Mn5FeCo4 (P4/mmm) by r2SCAN => reflectivity (450 nm) 53 %, reflectivity (550 nm) 48 %, reflectivity (633 nm) 48 %, reflectivity (650 nm) 49 %
TiCuP2 (P4/nmm) by r2SCAN => E$_{f}$ -0.7 eV atom⁻¹
SrMg2Pt3 (P6/mmm) by r2SCAN => second-order elastic constant C$_{11}$ 171 GPa, second-order elastic constant C$_{12}$ 61.7 GPa, second-order elastic constant C$_{13}$ 70.8 GPa, second-order elastic constant C$_{33}$ 193 GPa, second-order elastic constant C$_{44}$ 44.3 GPa
InMo3S3 (P63/m) by HSE06 => calculated energy band gap 0.0 eV
C$_{8}$H$_{14}$N$_{4}$O$_{6}$P$_{2}$ (P$\bar{1}$) by r²SCAN+rVV10 => electron density-of-states effective mass 3.8 m0, effective conduction band density of states (300 K) 1.8e+20 per cm³, CB1–CB2 separation 0.13 eV, hole eff. mass 8.6 m0, density-of-states mass m$_{d}$* for holes 7.4 m0, N$_{v}$ at 300 K 5e+20 per cm³
La2PdAu3Si4 (P-4m2) by r2SCAN => C$_{abs}$/V of a small sphere in water (400–700 nm) 16 μm²/μm³, C$_{abs}$/V of a small sphere in water (700–1350 nm) 7.5 μm²/μm³
C$_{16}$H$_{14}$ClNO (P2$_{1}$) by r²SCAN+rVV10 => volume per atom 9 Å3/atom
Sm$_{10}$S$_{19}$ (P4$_{2}$/n) by r²SCAN shifted to the HSE06 gap => refractive index at 589 nm (E ⊥ c) 3.23, refractive index for 589 nm light polarised parallel to the c-axis 2.85
BaAg$_{8}$Te$_{6}$ (R$\bar{3}$) by r²SCAN+rVV10 => Ag 4d orbital occupancy per atom 9.9, occupied Ag 4d band center relative to the Fermi level -4.16 eV, Ba 5p orbital occupancy per atom 6.0, occupied Ba 5p band center relative to the Fermi level -13.15 eV, Te 5s orbital occupancy per atom 1.9, occupied Te 5s band center relative to the Fermi level -10.88 eV
IrSe$_{2}$ (Pnma) by r2SCAN => mean Bader effective charge Q$_{B}$ of Ir 0.24 e, mean Bader effective charge Q$_{B}$ of Se -0.12 e
Mn$_{5}$Si$_{2}$O$_{10}$ (P2$_{1}$/c) by HSE06 => calculated energy band gap 2.9 eV
Ag5Zn (P4/mmm) by r2SCAN => EFG tensor eigenvalue V$_{zz}$ for Zn -1.00 ×10²¹ V/m², η$_{Q}$(Zn) 0.00, magnitude of the Zn quadrupole coupling constant 2.95 MHz, Zn NQR frequency ν$_{NQR}$ (highest line) 0.885 MHz